| formula | system | method | remark | shift of the top interface's electron barrier from the stoichiometric interface's [eV] |
|---|---|---|---|---|
| short-circuited TiN(111)/Hf0.5Zr0.5O2(001)/TiN(111) capacitor with a polar Pca2_1 film and Ti-terminated electrodes | 8 cation planes thick, ordered alloy, rock-salt TiN strained to fit the film, abrupt single-domain model, polarization counted from cubic fluorite, with Zr in place of all the outermost cations at its top interface, polarized toward the top interface | RPBE on r2SCAN+rVV10 geometries | not checked against measurements; electrons in the film probably pin an interface's barrier; the reference film became distorted at an interface | -0.01 |